Simulation summary

α-gallium nitride, silicon–silicon defect pair (Si_Ga–Si_Ga)
functional: r²SCAN
lowest energy found at a separation of 4.5 Å relative to the nearest-neighbor pair (charge state +2): -0.30 eV